Calculated properties

GGA-PBEsol predicts that Pt3NiCo2Sc6 (I4mm) has an enthalpy of mixing ΔH_mix from the P4/mmm end members Sc3CoNi2 and Sc3CoPt2 of -5.545 meV per atom, a νH of 0.345, a longitudinal wave velocity of the polycrystalline aggregate of 4.747 km s⁻¹, a vt (polycrystal) of 2.306 km s⁻¹ and a θD from the mean sound velocity of 305.4 K.
GGA-PBEsol predicts that PtNi3Co2Sc6 (I4mm) has an enthalpy of mixing ΔH_mix from the P4/mmm end members Sc3CoNi2 and Sc3CoPt2 of -4.781 meV per atom, a νH of 0.325, a longitudinal wave velocity of the polycrystalline aggregate of 5.332 km s⁻¹, a vt (polycrystal) of 2.715 km s⁻¹ and a θD from the mean sound velocity of 364.1 K.